DFT results

[TPSS] Heusler TiNi2Ga in Fm-3m: mean density of states in a window of roughly ±0.2 eV centred on E_F = 0.830 states/eV per atom, avg. Fermi velocity v_F = 2.773 10⁵ m/s
[mTASK] Ga4PNSb2 in Pmm2: theoretical energy band gap = 0.00 eV